Q: What does r2SCAN+rVV10 give for NaTlUS3 [P2_1/m]?
A: The nearest neighbours (U–S) is 2.62 Å, the nearest neighbours (Na–S) is 2.85 Å and the nearest neighbours (Tl–S) is 3.01 Å.

Task: estimate the DFT-r2SCAN result for Ti2FeIr [Fm-3m].
Answer: nearest neighbours (Ti–Fe) 2.64 Å and nearest neighbours (Ti–Ir) 2.64 Å

Task: estimate the r2SCAN+rVV10 result for AuInSb2 [P2/m].
Answer: nearest neighbours (Au–Sb) 2.76 Å and nearest neighbours (Au–In) 3.03 Å

Task: estimate the DFT-r2SCAN result for Ta4SiB [P4/mcc].
Answer: nearest neighbours (Ta–B) 2.44 Å and nearest neighbours (Si–Si) 2.49 Å

Q: What does DFT-r2SCAN give for ScMgRhPd [F-43m]?
A: The nearest neighbours (Mg–Rh) is 2.76 Å, the nearest neighbours (Sc–Pd) is 2.76 Å and the nearest neighbours (Sc–Rh) is 2.76 Å.

Q: What does DFT-r2SCAN give for TlLuBeF6 [P2_1/m]?
A: The nearest neighbours (Be–F) is 1.53 Å, the nearest neighbours (Lu–F) is 2.20 Å and the nearest neighbours (Tl–F) is 2.80 Å.

Q: What does DFT-r2SCAN give for Fe6RhIr [P4/mmm]?
A: The nearest neighbours (Fe–Rh) is 2.54 Å, the nearest neighbours (Fe–Fe) is 2.55 Å and the nearest neighbours (Fe–Ir) is 2.55 Å.

Q: What does r2SCAN+rVV10 give for Ba4SiAs4 [P-43n]?
A: The nearest neighbours (Si–As) is 2.40 Å and the nearest neighbours (Ba–Si) is 3.33 Å.

Q: What does DFT-r2SCAN give for Mg2ZnGa2 [Amm2]?
A: The nearest neighbours (Zn–Ga) is 2.52 Å, the nearest neighbours (Mg–Zn) is 2.87 Å and the nearest neighbours (Mg–Ga) is 2.88 Å.

Task: estimate the DFT-r2SCAN result for Mn3RhP2 [Pmc2_1].
Answer: nearest neighbours (Mn–P) 2.28 Å and nearest neighbours (Rh–P) 2.31 Å

Q: What does DFT-r2SCAN give for TaRhCu [Imm2]?
A: The nearest neighbours (Rh–Cu) is 2.67 Å and the nearest neighbours (Ta–Rh) is 2.69 Å.

Task: estimate the DFT-r2SCAN result for TaRhIrGa [I-4m2].
Answer: nearest neighbours (Rh–Ga) 2.72 Å, nearest neighbours (Ta–Ir) 2.72 Å and nearest neighbours (Ta–Rh) 2.72 Å

Q: What does DFT-r2SCAN give for La5In2Sn [I4/mcm]?
A: The nearest neighbours (In–In) is 3.16 Å, the nearest neighbours (La–In) is 3.30 Å and the nearest neighbours (La–Sn) is 3.39 Å.

Task: estimate the DFT-r2SCAN result for ordered Ba0.5Sr0.125Ca0.375 [Pmn2_1].
Answer: nearest neighbours (Ca–Ca) 4.15 Å, nearest neighbours (Ba–Ca) 4.16 Å, nearest neighbours (Ba–Ba) 4.18 Å and nearest neighbours (Sr–Ca) 4.19 Å

Task: estimate the DFT-r2SCAN result for CeTcPH [P4/nmm].
Answer: nearest neighbours (Tc–P) 2.36 Å and nearest neighbours (Ce–H) 2.43 Å

Task: estimate the r2SCAN+U result for CoGa2IrO8 [Cmmm].
Answer: nearest neighbours (Co–O) 1.82 Å, nearest neighbours (Ir–O) 1.88 Å and nearest neighbours (Ga–O) 1.92 Å

Q: What does DFT-r2SCAN give for Zr2Zn16Al [R3m]?
A: The nearest neighbours (Zn–Zn) is 2.46 Å, the nearest neighbours (Zn–Al) is 2.58 Å, the nearest neighbours (Zr–Zn) is 2.97 Å and the nearest neighbours (Zr–Al) is 3.00 Å.

Task: estimate the DFT-r2SCAN result for CsTlPbF4 [I4mm].
Answer: nearest neighbours (Pb–F) 2.27 Å, nearest neighbours (Tl–F) 2.45 Å and nearest neighbours (Cs–F) 2.79 Å

Task: estimate the DFT-r2SCAN result for CaAg5Al2 [Immm].
Answer: nearest neighbours (Ag–Al) 2.57 Å and nearest neighbours (Ca–Al) 3.25 Å

Q: What does DFT-r2SCAN give for Ca3CuGa3Ge2 [P-62m]?
A: The nearest neighbours (Cu–Ga) is 2.70 Å, the nearest neighbours (Ga–Ge) is 2.74 Å and the nearest neighbours (Ca–Cu) is 2.91 Å.

Q: What does r2SCAN+rVV10 give for BaH2I [Fmmm]?
A: The nearest neighbours (H–H) is 0.75 Å, the nearest neighbours (Ba–H) is 2.67 Å and the nearest neighbours (H–I) is 3.53 Å.

Task: estimate the DFT-r2SCAN result for Y3Ru3Al [Cmcm].
Answer: nearest neighbours (Ru–Ru) 2.47 Å, nearest neighbours (Ru–Al) 2.59 Å and nearest neighbours (Y–Ru) 2.93 Å

Task: estimate the DFT-r2SCAN result for Zr10CoBi6 [P-31m].
Answer: nearest neighbours (Zr–Co) 2.53 Å, nearest neighbours (Zr–Zr) 2.97 Å and nearest neighbours (Zr–Bi) 2.99 Å

Task: estimate the DFT-r2SCAN result for Fe3S8 [R-3].
Answer: nearest neighbours (S–S) 2.07 Å and nearest neighbours (Fe–S) 2.25 Å